Computed values

| Formula | Space group | Case | Theory | Result |
|---|---|---|---|---|
| ScAgSiSn | No. 47 | - | HSE06 | density of states within about 0.2 eV of the Fermi level 0.387 states/eV per atom; mean Fermi velocity 7.310 10⁵ m/s; shear modulus (Hill average) 29.61 GPa; Young's modulus (Hill average) 79.65 GPa; Poisson's ratio (Hill average) 0.345; longitudinal speed of sound in a polycrystal 4.396 km/s |
| NiNbTe (nickel niobium telluride) | No. 156 | on the lattice of NiSbTe | rVV10 | density of states within about 0.2 eV of the Fermi level 0.861 states/eV per atom; mean Fermi velocity 1.650 10⁵ m/s; spin polarisation near the Fermi level 52.90 %; largest spin moment on one atom 0.565 μB |
| Y-Zr-Ir-Al compound YZrIr2Al | No. 119 | -2.4% uniaxial strain along [001] | HSEsol+SOC | density of states within about 0.2 eV of the Fermi level 0.527 states/eV per atom; uniaxial stress, positive in tension -3.319 GPa |
| NiZnGe | P4/nmm | - | LDA | density of states within about 0.2 eV of the Fermi level 0.522 states/eV per atom |